Simulation summary

Compound, Symmetry, Case, Theory, G [GPa], Modulus of elasticity in tension [GPa], expt.
Fe4O5, Cmcm, -, r2SCAN meta-GGA, 76.9, 205, -
Ag2HgSnSe2S2, C2, -, r2SCAN+rVV10, 12, 33, -
Zr3IrN, Cmcm, -, r2SCAN meta-GGA, 82, 214, -
Cd2SiTe4, I-42m, -, r2SCAN+rVV10, 12, 32, -
Ba2InGaO5, Imma, -, r2SCAN meta-GGA, 54, 139, -
Ga2AlAsTe3, Cm, -, r2SCAN+rVV10, 27, 67, -
Sc2Pt6B, R-3m, -, r2SCAN meta-GGA, 29, 82, -
post-perovskite NaMgF3, -, -, r2SCAN meta-GGA, 39, 98, "NaMgF3 (orthorhombic perovskite): shear modulus 46.7 GPa (298 K, isotropic average)"
Zr2MoIn, P4/mmm, -, r2SCAN meta-GGA, 48, 127, -
shandite-type Ni3In2S2, -, -, r2SCAN meta-GGA, 41, 105, -
Fe4Co8Ga3Ge, R-3m, -, r2SCAN meta-GGA, 105, 269, -
Ca3CrN3, Cmcm, -, r2SCAN meta-GGA, 55, 139, -
Mn2In2O7, Fd-3m, -, r2SCAN+U, 110, 282, -
Y3GaS6, Cmc2_1, -, r2SCAN meta-GGA, 33, 85, -
LaScGe, I4/mmm, spin polarization neglected, r2SCAN meta-GGA, 27.7, 72.4, -
MgCoGe, P4/nmm, -, GGA-PBEsol, 50, 128, -
AlSiCN, Pmc21, -, r2SCAN meta-GGA, 151, 366, -
Rh2O3(II)-type In2O3, -, -, r2SCAN+rVV10, 76, 201, "In2O3 (phase not stated): Young's modulus 160.03 GPa (film, 298 K, crystallised by plasma bombardment at -800 V bias, on glass, 30 nm indentation depth, nanoindentation)"
MoTeSe, P-3m1, -, r2SCAN+rVV10, 32, 77, -
KAg2FeV2O8, P-3, -, r2SCAN+U, 31, 84, -
orthorhombic CuGeO3, Pmma, -, r2SCAN+U+rVV10, 35, 89, -
Li3Ho5S8, R-3m, -, r2SCAN meta-GGA, 45.6, 112, -
Al2VSe4, P-3m1, -, r2SCAN+rVV10, 20, 52, -
SrCu2CdSn, Cm, spin polarization neglected, r2SCAN meta-GGA, 19.8, 53.3, -
NiPtGe2, P2_1/m, -, r2SCAN meta-GGA, 65, 172, -
Li2PbSiO4, I-42m, -, r2SCAN meta-GGA, 22, 60, -
Ba5Bi2O2, C2/m, -, r2SCAN+rVV10, 15, 38, -
CaCu2V2O8, P2_1/c, -, r2SCAN+U, 31, 82, -
Sr5Ca3Si4, Pm, -, r2SCAN+rVV10, 24, 59, -
Hg3Bi4Sb2, P-1, -, r2SCAN+rVV10, 10, 27, -
double perovskite Ba2NiWO6, -, -, r2SCAN meta-GGA, 76, 195, -
ScZr2N3, C2/m, -, r2SCAN meta-GGA, 171, 418, -